{"compound": "reaction Ru(cymene)(tmm)* → Ru(cyclo[C(CH(CH3)2)CHCHC(CH2)CHCH])(tmm)* + H* on Ru(0001)", "system": "cymene: p-cymene, tmm: trimethylenemethane", "method": "r2SCAN+rVV10//rev-vdW-DF2", "remark": "the same calculation in rev-vdW-DF2 missed its lab check", "Ea from the adsorbed reactant [eV]": 0.34, "transition-state level on the energy profile, with the gas-phase reactant as zero [eV]": -1.94}
{"compound": "dissociation of adsorbed CH3CHCH2 into adsorbed CH3CHCH and H on Mo(111)", "method": "rev-vdW-DF2", "remark": "this method missed its lab check", "Ea from the adsorbed reactant [eV]": 0.66, "transition-state level on the energy profile, with the gas-phase reactant as zero [eV]": -0.86}